Q: What does scalar-relativistic r2SCAN give for an isolated pair of neutral Ti and Hg atoms (lowest electronic state found, relative to the separate atoms) (remark: not checked against measurements)?
A: The interaction energy ΔE$_{int}$ at 0.7 Å is 739.5 eV, the interaction energy ΔE$_{int}$ at 0.8 Å is 436.5 eV and the interaction energy ΔE$_{int}$ at 0.9 Å is 268.4 eV.

Q: What does scalar-relativistic MP2 give for the isolated neutral Cr–Ge diatomic system (lowest electronic state found, relative to the separated-atom limit) (remark: not checked against measurements)?
A: The interaction energy ΔE$_{int}$ at 2 Å is 0.155 eV and the interaction energy ΔE$_{int}$ at 2.2 Å is -0.782 eV.

Q: What does scalar-relativistic ωB97M-V give for the isolated neutral He–Cd diatomic system (lowest electronic state found, relative to the separated-atom limit) (remark: not checked against measurements)?
A: The interaction energy ΔE$_{int}$ at 1.3 Å is 6.929 eV, the interaction energy ΔE$_{int}$ at 1.4 Å is 4.907 eV, the interaction energy ΔE$_{int}$ at 1.5 Å is 3.547 eV, the interaction energy ΔE$_{int}$ at 1.6 Å is 2.611 eV, the interaction energy ΔE$_{int}$ at 1.8 Å is 1.471 eV and the interaction energy ΔE$_{int}$ at 2 Å is 0.854 eV.

Q: What does scalar-relativistic PBE0 give for the isolated neutral Si–K diatomic system (lowest electronic state found, relative to the separated-atom limit) (remark: not checked against measurements)?
A: The interaction energy ΔE$_{int}$ at 0.15 Å is 9538.3 eV, the interaction energy ΔE$_{int}$ at 0.2 Å is 5484.7 eV, the interaction energy ΔE$_{int}$ at 0.25 Å is 3453.7 eV, the interaction energy ΔE$_{int}$ at 0.3 Å is 2355.1 eV, the interaction energy ΔE$_{int}$ at 0.35 Å is 1705.5 eV and the interaction energy ΔE$_{int}$ at 0.4 Å is 1219.7 eV.

Q: What does scalar-relativistic Hartree-Fock give for the isolated neutral Si–Zr diatomic system (lowest electronic state found, relative to the separated-atom limit) (remark: not checked against measurements)?
A: The interaction energy ΔE$_{int}$ at 1.8 Å is 3.340 eV, the interaction energy ΔE$_{int}$ at 2 Å is 0.807 eV and the interaction energy ΔE$_{int}$ at 2.2 Å is -0.379 eV.

Task: estimate the scalar-relativistic LDA result for an isolated pair of neutral Ca and Ag atoms (lowest electronic state found, relative to the separate atoms) (remark: not checked against measurements).
Answer: interaction energy ΔE$_{int}$ at 0.25 Å 9733.8 eV, interaction energy ΔE$_{int}$ at 0.3 Å 6482.9 eV, interaction energy ΔE$_{int}$ at 0.35 Å 4363.1 eV, interaction energy ΔE$_{int}$ at 0.4 Å 3051.2 eV, interaction energy ΔE$_{int}$ at 0.45 Å 2203.8 eV and interaction energy ΔE$_{int}$ at 0.5 Å 1632.5 eV

Task: estimate the scalar-relativistic CCSD(T) result for an isolated pair of neutral Ga and Y atoms (lowest electronic state found, relative to the separate atoms) (remark: not checked against measurements; less sure, as one determinant describes the pair poorly).
Answer: interaction energy ΔE$_{int}$ at 2.4 Å -0.720 eV

Q: What does scalar-relativistic CCSD(T) give for an isolated pair of neutral Tl atoms (lowest electronic state found, relative to the separate atoms) (remark: not checked against measurements)?
A: The interaction energy ΔE$_{int}$ at 0.9 Å is 662.1 eV, the interaction energy ΔE$_{int}$ at 1 Å is 418.9 eV and the interaction energy ΔE$_{int}$ at 1.1 Å is 271.1 eV.

Q: What does scalar-relativistic MP2 give for the isolated neutral Rb–Rh diatomic system (lowest electronic state found, relative to the separated-atom limit) (remark: not checked against measurements)?
A: The interaction energy ΔE$_{int}$ at 1 Å is 186.0 eV, the interaction energy ΔE$_{int}$ at 1.1 Å is 114.2 eV, the interaction energy ΔE$_{int}$ at 1.2 Å is 70.65 eV, the interaction energy ΔE$_{int}$ at 1.3 Å is 43.56 eV and the interaction energy ΔE$_{int}$ at 1.4 Å is 26.34 eV.

Task: estimate the scalar-relativistic ωB97M-V result for the isolated neutral B–Ge diatomic system (lowest electronic state found, relative to the separated-atom limit) (remark: not checked against measurements).
Answer: interaction energy ΔE$_{int}$ at 0.35 Å 928.0 eV, interaction energy ΔE$_{int}$ at 0.4 Å 672.4 eV, interaction energy ΔE$_{int}$ at 0.45 Å 487.8 eV, interaction energy ΔE$_{int}$ at 0.5 Å 355.0 eV, interaction energy ΔE$_{int}$ at 0.6 Å 195.4 eV and interaction energy ΔE$_{int}$ at 0.7 Å 114.5 eV

Q: What does scalar-relativistic ωB97M-V give for the isolated neutral N–Ta diatomic system (lowest electronic state found, relative to the separated-atom limit) (remark: not checked against measurements; lacks spin-orbit coupling, which matters here)?
A: The interaction energy ΔE$_{int}$ at 1.4 Å is -2.871 eV and the interaction energy ΔE$_{int}$ at 1.5 Å is -5.140 eV.

Task: estimate the scalar-relativistic Hartree-Fock result for an isolated pair of neutral Mo and Cd atoms (lowest electronic state found, relative to the separate atoms) (remark: not checked against measurements).
Answer: interaction energy ΔE$_{int}$ at 1.4 Å 48.06 eV, interaction energy ΔE$_{int}$ at 1.5 Å 34.03 eV, interaction energy ΔE$_{int}$ at 1.6 Å 24.15 eV, interaction energy ΔE$_{int}$ at 1.8 Å 12.00 eV, interaction energy ΔE$_{int}$ at 2 Å 6.039 eV and interaction energy ΔE$_{int}$ at 2.2 Å 3.026 eV

Task: estimate the scalar-relativistic Hartree-Fock result for the Co + Co system (two neutral atoms in free space) (lowest electronic state found, relative to the separated-atom limit) (remark: not checked against measurements).
Answer: interaction energy ΔE$_{int}$ at 0.25 Å 7824.0 eV, interaction energy ΔE$_{int}$ at 0.3 Å 5054.4 eV, interaction energy ΔE$_{int}$ at 0.35 Å 3444.1 eV, interaction energy ΔE$_{int}$ at 0.4 Å 2427.6 eV, interaction energy ΔE$_{int}$ at 0.45 Å 1660.3 eV and interaction energy ΔE$_{int}$ at 0.5 Å 1154.1 eV

Q: What does scalar-relativistic PBE0 give for an isolated pair of neutral K atoms (lowest electronic state found, relative to the separate atoms) (remark: not checked against measurements)?
A: The interaction energy ΔE$_{int}$ at 1.8 Å is 7.407 eV, the interaction energy ΔE$_{int}$ at 2 Å is 3.909 eV, the interaction energy ΔE$_{int}$ at 2.2 Å is 2.115 eV, the interaction energy ΔE$_{int}$ at 2.4 Å is 1.156 eV, the interaction energy ΔE$_{int}$ at 2.6 Å is 0.592 eV and the interaction energy ΔE$_{int}$ at 2.8 Å is 0.220 eV.

Task: estimate the scalar-relativistic Hartree-Fock result for the isolated neutral P–Rb diatomic system (lowest electronic state found, relative to the separated-atom limit) (remark: not checked against measurements).
Answer: interaction energy ΔE$_{int}$ at 0.2 Å 10377.1 eV, interaction energy ΔE$_{int}$ at 0.25 Å 6394.4 eV, interaction energy ΔE$_{int}$ at 0.3 Å 4162.2 eV, interaction energy ΔE$_{int}$ at 0.35 Å 2858.9 eV, interaction energy ΔE$_{int}$ at 0.4 Å 2058.9 eV and interaction energy ΔE$_{int}$ at 0.45 Å 1530.4 eV

Q: What does scalar-relativistic MP2 give for the isolated neutral Cu–Zr diatomic system (lowest electronic state found, relative to the separated-atom limit) (remark: not checked against measurements; less sure, as one determinant describes the pair poorly)?
A: The interaction energy ΔE$_{int}$ at 1.6 Å is 6.000 eV, the interaction energy ΔE$_{int}$ at 1.8 Å is 1.468 eV and the interaction energy ΔE$_{int}$ at 2 Å is -0.510 eV.

Q: What does scalar-relativistic MP2 give for the isolated neutral K–Cd diatomic system (lowest electronic state found, relative to the separated-atom limit) (remark: not checked against measurements)?
A: The interaction energy ΔE$_{int}$ at 2.2 Å is 2.860 eV, the interaction energy ΔE$_{int}$ at 2.4 Å is 1.637 eV, the interaction energy ΔE$_{int}$ at 2.6 Å is 0.912 eV, the interaction energy ΔE$_{int}$ at 2.8 Å is 0.485 eV, the interaction energy ΔE$_{int}$ at 3 Å is 0.239 eV and the interaction energy ΔE$_{int}$ at 3.25 Å is 0.080 eV.

Q: What does scalar-relativistic MP2 give for the isolated neutral Li–Ru diatomic system (lowest electronic state found, relative to the separated-atom limit) (remark: not checked against measurements)?
A: The interaction energy ΔE$_{int}$ at 0.1 Å is 8969.9 eV, the interaction energy ΔE$_{int}$ at 0.125 Å is 6180.6 eV, the interaction energy ΔE$_{int}$ at 0.15 Å is 4471.0 eV, the interaction energy ΔE$_{int}$ at 0.2 Å is 2617.3 eV, the interaction energy ΔE$_{int}$ at 0.25 Å is 1699.9 eV and the interaction energy ΔE$_{int}$ at 0.3 Å is 1158.1 eV.

Q: What does scalar-relativistic MP2 give for the isolated neutral F–Cr diatomic system (lowest electronic state found, relative to the separated-atom limit) (remark: not checked against measurements)?
A: The interaction energy ΔE$_{int}$ at 1 Å is 28.62 eV, the interaction energy ΔE$_{int}$ at 1.1 Å is 16.14 eV, the interaction energy ΔE$_{int}$ at 1.2 Å is 7.586 eV, the interaction energy ΔE$_{int}$ at 1.3 Å is 2.122 eV, the interaction energy ΔE$_{int}$ at 1.4 Å is -1.220 eV and the interaction energy ΔE$_{int}$ at 1.5 Å is -3.134 eV.

Q: What does scalar-relativistic MP2 give for the isolated neutral F–Tc diatomic system (lowest electronic state found, relative to the separated-atom limit) (remark: not checked against measurements; less sure, as one determinant describes the pair poorly)?
A: The interaction energy ΔE$_{int}$ at 1.6 Å is -2.761 eV.

Q: What does scalar-relativistic LDA give for the isolated neutral Ni–Kr diatomic system (lowest electronic state found, relative to the separated-atom limit) (remark: not checked against measurements)?
A: The interaction energy ΔE$_{int}$ at 0.6 Å is 897.1 eV, the interaction energy ΔE$_{int}$ at 0.7 Å is 523.7 eV, the interaction energy ΔE$_{int}$ at 0.8 Å is 295.2 eV, the interaction energy ΔE$_{int}$ at 0.9 Å is 170.0 eV, the interaction energy ΔE$_{int}$ at 1 Å is 101.4 eV and the interaction energy ΔE$_{int}$ at 1.1 Å is 61.99 eV.

Q: What does scalar-relativistic ωB97M-V give for the isolated neutral Zn–Ag diatomic system (lowest electronic state found, relative to the separated-atom limit) (remark: not checked against measurements)?
A: The interaction energy ΔE$_{int}$ at 1.3 Å is 40.81 eV, the interaction energy ΔE$_{int}$ at 1.4 Å is 25.88 eV, the interaction energy ΔE$_{int}$ at 1.5 Å is 16.38 eV, the interaction energy ΔE$_{int}$ at 1.6 Å is 10.28 eV, the interaction energy ΔE$_{int}$ at 1.8 Å is 3.807 eV and the interaction energy ΔE$_{int}$ at 2 Å is 1.115 eV.

Task: estimate the scalar-relativistic PBE0 result for the isolated neutral Nb–Hg diatomic system (lowest electronic state found, relative to the separated-atom limit) (remark: not checked against measurements).
Answer: interaction energy ΔE$_{int}$ at 0.8 Å 715.6 eV, interaction energy ΔE$_{int}$ at 0.9 Å 434.0 eV, interaction energy ΔE$_{int}$ at 1 Å 270.0 eV, interaction energy ΔE$_{int}$ at 1.1 Å 172.2 eV, interaction energy ΔE$_{int}$ at 1.2 Å 112.1 eV and interaction energy ΔE$_{int}$ at 1.3 Å 74.20 eV

Task: estimate the scalar-relativistic LDA result for the isolated neutral Mn–Xe diatomic system (lowest electronic state found, relative to the separated-atom limit) (remark: not checked against measurements).
Answer: interaction energy ΔE$_{int}$ at 0.3 Å 8393.5 eV, interaction energy ΔE$_{int}$ at 0.35 Å 5673.6 eV, interaction energy ΔE$_{int}$ at 0.4 Å 3984.3 eV, interaction energy ΔE$_{int}$ at 0.45 Å 2868.4 eV, interaction energy ΔE$_{int}$ at 0.5 Å 2065.7 eV and interaction energy ΔE$_{int}$ at 0.6 Å 1112.7 eV